Computed values

ReSnNb2Se8 [Cm, monoclinic]
functional: r2SCAN+rVV10
remark: doubtful: it includes the strain energy of another functional's geometry
ΔH_mix relative to Nb3ReSe8 (Cm) and Sn3ReSe8 (Cm): 36.16 meV atom⁻¹